Compound; Space group; Theory; Result
TaVSn; Imma; MACE-MPA-0 (machine-learned potential); volume per atom 17.7 Å³/atom
ordered Cd0.75Zn0.25S0.75Te0.25; R3m; DFT-PBEsol; "second-order elastic constant C13 41.85 GPa; second-order elastic constant C33 96.13 GPa; second-order elastic constant C44 16.57 GPa; Poisson's ratio νH in the Hill approximation 0.354; polycrystalline longitudinal sound velocity 4.026 km s⁻¹; aggregate shear-wave velocity VS 1.914 km s⁻¹"
MgLaAg2; R-3m; DFT-PBEsol; "second-order elastic constant C13 48.07 GPa; second-order elastic constant C33 61.97 GPa; second-order elastic constant C44 26.84 GPa; Drude plasma energy ħω_p averaged over directions 4.888 eV; intraband plasma energy for polarisation parallel to the basal plane 5.435 eV; c-axis unscreened plasma energy 3.548 eV"
FrK3Cl4; Cmmm; DFT-PBEsol; formation enthalpy -1.96 eV per atom